Ni2 Si2 Ti1 W1 [P2$_{1}$/m], under 2.5 GPa by r2SCAN -> volume 12.6 Å3/atom
Hg1 Pb1 Te2 [P4/mmm] by PBEsol -> volume 28.8 Å3/atom
Ga1 La2 O6 Sc1 [C2/m], in the La$_{2}$ScAlO$_{6}$ lattice by PBEsol -> average electron effective mass 0.98 m_0
Cd1 Pb1 Te2 [R3m] by MS2 (remark: doubtful: it includes the strain energy of another functional's geometry) -> formation enthalpy -0.21 eV per atom
CsHTe [P21/m] by HISS -> theoretical energy gap 3.69 eV
K1 Pr1 S2 [R-3m] by PBEsol -> ρ 3.782 g cm⁻³, mean nearest-neighbour (NN) spacing 2.910 angstrom, unit-cell parameter a 4.138 angstrom, length of lattice vector c 21.68 angstrom, mean bond length between the Pr site and its 6 nearest neighbours 2.814 angstrom; vs expt.: a = 4.185, c = 21.75 Å (α-NaFeO2 type, X-ray diffraction)
As3 Gd2 Ir4 Mn1 [P-4m2] by PBEsol -> formation enthalpy -0.68 eV per atom
Mn3Sn2 [Pnma], +1.8% shear strain between [100] and [010] by HSE06 -> net magnetic moment μ 2.51 μ_B/atom